Calculated properties

crystal  space group  method  mean atomic volume [A^3/atom]
Sn₄S₅Se₃  P3m1, #156  LDA  22.8
PtNi₂PdGe₂Si₂  Pm, #6  rSCAN  14.1